Calculated properties

Q: What does DFT-r2SCAN give for intermetallic Ag2CoNiAl4 in P4mm?
A: The computed bandgap is 0.0 eV.

Task: estimate the MACE-MPA-0 (machine-learned potential) result for Pd4PtSe (palladium platinum selenide) in C2/m.
Answer: ΔE_f -0.1 eV/atom

Q: What does DFT-HSE06 give for intermetallic ZrPt6Al in P4/mmm?
A: The atomic volume is 15 Å³/atom.

Q: What does DFT-HSE06 give for Sr3TiPbO7 (strontium titanium lead oxide) in I4mm?
A: The atomic volume is 14 Å³/atom.

Q: What does DFT-r2SCAN give for TiGe in P213?
A: The theoretical density is 6.138 g/cm^3, the mean NN distance is 2.633 Å, the length of lattice vector a is 5.071 Å and the mean distance d_avg of the 13 nearest atoms from the Ti site is 2.901 Å.
As measured, TiGe (orthorhombic, Pmm2) has a density of 5.86 g/cm³.

Task: estimate the DFT-r2SCAN result for BaPdSiGe2 in I4mm (+1.5% biaxial strain in the (001) plane).
Answer: (001) out-of-plane strain -1.182 %

Q: What does DFT (LDA) give for NbPt3S3Se5 in P3m1?
A: The computed bandgap is 0.0 eV.

Q: What does DFT-HSE06 give for Pd2Zn3 in P-3m1 (+1% biaxial strain in the (0001) plane)?
A: The computed bandgap is 0.0 eV.